{"compound": "orthorhombic Ga2In3MgO8", "space_group": "Imm2", "method": "DFT-PBEsol", "D(E) averaged from about 0.4 eV below to about 0.4 eV above EF [states/eV per atom]": 0.091, "ΔH_mix relative to MgGa5O8 (F-43m) and MgIn5O8 (F-43m) [meV/atom]": 16.04}
{"compound": "orthorhombic IrRu5Ti6", "space_group": "Immm", "method": "HISS", "D(E) averaged from about 0.4 eV below to about 0.4 eV above EF [states/eV per atom]": 0.190}
{"compound": "RhPoBr", "system": "neutral Po-site vacancy in a sheet, 36-atom supercell", "method": "DFT (LDA)", "remark": "doubtful", "E_vac − E_CBM [eV]": 4.3}
{"compound": "tetragonal GaZr2Sb3", "space_group": "P-4m2", "system": "neutral Zr antisite on the Sb site (9-fold site), 24-atom supercell", "method": "r2SCAN+rVV10", "D(E) averaged from about 0.4 eV below to about 0.4 eV above EF [states/eV per atom]": 0.492}
{"compound": "cubic Laves phase Rh2Sm", "method": "DFT (LDA)", "D(E) averaged from about 0.4 eV below to about 0.4 eV above EF [states/eV per atom]": 3.121, "spin polarisation in the vicinity of the Fermi level [%]": 78.50, "largest on-site spin moment [μ_B]": 5.924}
{"compound": "tetragonal NbTi2HfN4", "space_group": "P4mm", "system": "As-for-N substitution (next to 1 Hf, 4 Nb and 1 Ti), substituted fraction x = 1/16", "method": "r2SCAN+SOC", "remark": "doubtful: it includes the strain energy of another functional's geometry", "substitutional energy [eV]": 4.1}
{"compound": "In3Ga4AlAs8", "space_group": "Amm2", "system": "neutral Al-on-In antisite (site 3 of 3), 32-atom cell, from the pure elements", "method": "DFT-HSE06", "remark": "doubtful: it includes the strain energy of another functional's geometry", "defect formation enthalpy ΔHf [eV]": -0.4}
{"compound": "tetragonal Al2NiRu2", "space_group": "I4mm", "system": "neutral Al antisite on the Ru site (next to 8 Al, 1 Ni and 5 Ru), 25-atom supercell", "method": "DFT-PBEsol", "D(E) averaged from about 0.4 eV below to about 0.4 eV above EF [states/eV per atom]": 0.906}
{"compound": "orthorhombic PbSnRh6", "space_group": "Cmmm", "method": "SOGGA", "D(E) averaged from about 0.4 eV below to about 0.4 eV above EF [states/eV per atom]": 1.092}
{"compound": "rhombohedral SnCu2Br6", "space_group": "R-3", "method": "PET-OMAD-S+D3(BJ) (machine-learned potential)", "C44 [GPa]": 8.33, "Voigt-Reuss-Hill Poisson ratio ν_VRH": 0.273}
{"compound": "rhombohedral BiCs6SbTe6", "space_group": "R3m", "method": "PBEsol+D3(BJ)", "remark": "doubtful: it includes the strain energy of another functional's geometry", "ΔH_mix relative to Cs3SbTe3 (R3m) and Cs3BiTe3 (R3m) [meV/atom]": 0.875}
{"compound": "hexagonal AgBa2LiP2", "space_group": "P-6m2", "system": "Cd-for-Li substitution, substituted fraction x = 1/4", "method": "DFT-r2SCAN", "lattice parameter along the a axis [Å]": 4.489, "lattice parameter c [Å]": 9.003, "average of the 3 shortest interatomic distances from the doping site [Å]": 2.631, "change in cell volume per atom [%]": 1.067}
{"compound": "rhombohedral PdCo4", "space_group": "R-3m", "system": "(10-11) surface, 8.8 Å thick film", "method": "DFT-r2SCAN", "specific surface energy [J/m²]": 2.1}
{"compound": "orthorhombic TaCa2Na3O6", "space_group": "Fddd", "system": "(001) surface, 14.6 Å thick film", "method": "optB88-vdW", "E_vac − E_CBM [eV]": 1.3}
{"compound": "orthorhombic MoTa3Si2", "space_group": "Fmm2", "system": "(110) surface, 4.3 Å thick film", "method": "vdW-DF3-opt2", "D(E) averaged from about 0.2 eV below to about 0.2 eV above EF [states/eV per atom]": 0.729}
{"compound": "monoclinic Ga2InP2Sb", "space_group": "Cm", "system": "(010) surface, 4.1 Å thick film", "method": "r2SCAN+D4+SOC", "E_vac − E_CBM [eV]": 3.6}
{"compound": "MgHgTe2", "space_group": "C2/c", "system": "Al substituting for Mg, 12.5% Al", "method": "DFT-HSE06", "calculated maximum gap around the Fermi energy [eV]": 1.195, "calculated HOMO-LUMO energy gap ΔEHL [eV]": 0.000}
{"compound": "SnInPd4Ca2", "system": "(10-10)-oriented film, with a thickness of about 8 Å", "method": "DFT-r2SCAN", "work function Φ [eV]": 3.5}
{"compound": "tetragonal Co5Cr2V", "space_group": "I4/mmm", "method": "DFT-r2SCAN", "D(E) averaged from about 0.4 eV below to about 0.4 eV above EF [states/eV per atom]": 1.146}
{"compound": "ZrTa3Al2C2", "space_group": "P3m1", "method": "HISS", "calculated Eg [eV]": 0.0}
{"compound": "trigonal Bi2Y3S", "space_group": "P-3m1", "method": "DFT-PBEsol", "C33 [GPa]": 106.1, "C44 [GPa]": 60.01, "Voigt-Reuss-Hill Poisson ratio ν_VRH": 0.264, "aggregate compressional wave velocity VP [km/s]": 4.048, "polycrystalline shear wave velocity [km/s]": 2.292, "Debye temperature derived from elastic moduli [K]": 253.8}
{"compound": "monoclinic Ni7PtGe8", "space_group": "Cm", "method": "DFT-r2SCAN", "lattice parameter along the a axis [Å]": 10.74, "unit cell dimension b [Å]": 6.960, "lattice parameter c [Å]": 5.871}
{"compound": "rhombohedral AlB3N4", "space_group": "R3m", "system": "As-for-N substitution (site 2 of 4), doped with 6.25% arsenic", "method": "HSEsol", "calculated maximum gap around the Fermi energy [eV]": 2.596, "calculated HOMO-LUMO energy gap ΔEHL [eV]": 2.596}
{"compound": "orthorhombic Ir4TiLa2Ge3", "space_group": "C222", "system": "Co-for-Ir substitution (site 1 of 3), substituted fraction x = 1/12", "method": "DFT-r2SCAN", "lattice parameter along the a axis [Å]": 5.904, "unit cell dimension b [Å]": 5.903, "lattice parameter c [Å]": 10.72, "average of the 4 shortest interatomic distances from the doping site [Å]": 2.412, "change in cell volume per atom [%]": -0.719}